r2SCAN+rVV10 predicts that Nb substituting for Sn in stannite Cu2HgSnSe4 (space group I-42m) (1 in 4) (remark: doubtful: the moment doesn't fit the electron count, so bands are partly filled on this k-mesh) has a net spin moment of the cell of 0.556 μB and a largest spin moment on one atom of 0.359 μB.